| formula | space group | case | method | remark | surface energy σ [J/m^2] |
|---|---|---|---|---|---|
| monoclinic monocalcium aluminate (CaAl2O4) | P21/m, monoclinic | (010) surface plane, film 9.4 angstroms in thickness | HSE06 | - | 0.99 |
| (110)-oriented tetragonal Sr3PbTe4 surface | P4/mmm, tetragonal | film 9.8 angstroms in thickness | PET-OMAD-S (machine-learned potential) | - | 0.28 |
| Pt4AuSn | P21/m | (001) surface, 20.8 Å film | SevenNet-l3i5 (machine-learned potential) | - | 0.81 |
| Ti2NbGe2 | P4/mbm | (100) surface, 13.6 Å film | r2SCAN | - | 2.42 |
| (110)-oriented cubic NiCuAl2 surface | Fm-3m, cubic | film 8.2 angstroms in thickness | PET-OMat-S (machine-learned potential) | - | 1.24 |
| (100)-oriented tetragonal CaNi2In2 surface | I4/mmm, tetragonal | film 6.5 angstroms in thickness | HISS | doubtful: it includes the strain energy of another functional's geometry | 0.95 |
| (10-10)-oriented rhombohedral MgYPd4Sn2 surface | R-3m, rhombohedral | film 4.0 angstroms in thickness | r2SCAN | - | 1.18 |
| Ti2Se | C2/m | (100) surface, 13.7 Å film | PBEsol | - | 1.06 |
| (110)-oriented monoclinic LaZnAl surface | C2/m, monoclinic | film 7.9 angstroms in thickness | PET-OMat-S (machine-learned potential) | - | 1.19 |
| (100)-oriented tetragonal Ba2IrO4 surface | I4/mmm, tetragonal | film 8.0 angstroms in thickness | PBEsol | - | 0.91 |
| (10-10)-oriented hexagonal Zr2Co3Al surface | P63/mmc, hexagonal | film 4.4 angstroms in thickness | HSE06 | doubtful: it includes the strain energy of another functional's geometry | 1.43 |
| BeZnSe2 | Pmn21 | (110) surface, 10.2 Å film | PBEsol | - | 0.92 |